With HSE, we obtain for BaH$_{4}$O$_{2}$Br$_{2}$ (C2/c, #15) a theoretical widest gap in the density of states around E$_{F}$ of 5.670 eV and a theoretical ε(lowest unoccupied) − ε(highest occupied) of 5.670 eV.
With r²SCAN, we obtain for a neutral Ge-on-Pd antisite in Sc3Mn2PdGe3 (Amm2) (36-atom cell) (remark: not the ground state) a DOS within ~0.4 eV of E$_{F}$ of 0.491 states/eV per atom, an electron spin polarization in an energy window around E$_{F}$ of -27.17 %, a total magnetization of the cell of 28.45 μ_B and a largest on-site spin moment of 3.822 μ_B.
With r²SCAN, we obtain for ScIn$_{3}$C$_{2}$S$_{2}$ (R$\bar{3}$m, #166) a heat of formation of -0.18 eV per atom.
With r²SCAN, we obtain for Al incorporated on the Ge sublattice (AlGe) in GeS$_{2}$ (I$\bar{4}$2d, #122) (10% Al) a total magnetization of the cell of 0.948 μ_B and a largest on-site spin moment of 0.074 μ_B.